Calculated properties

[DFT (PBEsol)] InGaAsBi (No. 160): cell volume per atom = 29.9 Å³/atom
[DFT (PBE)] Sr2TiNbO6 (P4/mmm), -1.6% biaxial strain in the (110) plane: calculated energy band gap = 0.00 eV
[DFT (PBE)] Ga2AlAs2P (I-4m2): formation enthalpy = -0.41 eV atom⁻¹
[SevenNet-0 (machine-learned potential)] LiEuHfWO6 (No. 216) (remark: without LO-TO splitting): highest Γ-point phonon frequency = 855 1/cm
[DFT (PBE)] YTlOSe (No. 25), (010) biaxial strain, ε∥ = +1.6%, ε⊥ = 0: CBM effective mass = 0.48 m₀
[r2SCAN meta-GGA] GeMo3C3Sn (P3m1): density of states N(E) averaged over approximately EF ± 0.2 eV = 0.416 states/eV per atom
[PBE+U] K2Bi2Mn2O7 (P-3m1): magnetization M = 0.61 μ_B/atom
[PBE+D3(BJ)] ordered AlSe0.5S0.5 (No. 187): formation enthalpy = -0.78 eV atom⁻¹
[MACE-MPA-0 (machine-learned potential)] BiIn3O6 (No. 146), under biaxial strain of +2.4% in the (11-20) plane: cell volume per atom = 14.4 Å³/atom
[PBEsol+D3] Ag3Cu3Sn2 (No. 6), +1.6% uniaxial deformation along [001]: calculated energy band gap = 0.00 eV
[PET-OMAD-S (machine-learned potential)] TlNa2 (No. 191) (remark: without LO-TO splitting): highest Γ-point phonon frequency = 163 1/cm
[DFT (PBE)] Li3AuBr4 (No. 139): density of states N(E) averaged over approximately EF ± 0.2 eV = 0.087 states/eV per atom, VRH shear modulus G = 12.34 GPa, Young's modulus E in the Hill approximation = 32.53 GPa, elastic constant C11 = 52.37 GPa, elastic constant C12 = 22.59 GPa, elastic constant C13 = 21.47 GPa
[GFN1-xTB (tight binding)] ordered In0.6Al0.4As (No. 160), under biaxial strain of +1% in the (0001) plane: cell volume per atom = 25.2 Å³/atom
[DFT (PBEsol)] GaAl6N7 (No. 160), under biaxial strain of -3% in the (0001) plane: calculated min. direct gap = 3.307 eV
[vdW-DF-C09] YHf2Zr (No. 187), at 0.5 gigapascals: cell volume per atom = 23.4 Å³/atom
[PET-OMat-S (machine-learned potential)] TiNbSi4 (Amm2): incompressibility = 144 GPa